First-principles data

## Nb (columbium), (001)-oriented slab, roughly 10 Å in thickness, outermost Nb sites occupied by Ta
GGA-PBEsol results
average nearest-neighbor distance ⟨d<sub>NN</sub>⟩: 2.756 Å
vertical height h between the lowest and highest atoms: 7.832 Å
distance from a substituent to the closest unsubstituted atom of the slab: 2.726 Å

## Hf<sub>4</sub>C<sub>3</sub>N (Pm-3m)
LDA results
DOS within ~0.4 eV of E<sub>F</sub>: 0.198 states/eV per atom

## MoO<sub>3</sub> (molybdic anhydride) (Pm-3m), Mo<sub>i</sub>[0] defect, O-rich environment, 32 atoms per supercell
r²SCAN results
E<sub>f</sub>: 8.48 eV

## NaMoO<sub>3</sub> (R-3c)
GGA-PBE results
DOS within ~0.4 eV of E<sub>F</sub>: 0.217 states/eV per atom